Computed values

B3 zinc oxide
functional: HSE06
calculated direct band gap: 2.41 eV
experiment: band gap 3.27 eV (zinc blende)

CuInGeS4 (No. 82)
functional: HSE06
calculated direct band gap: 2.41 eV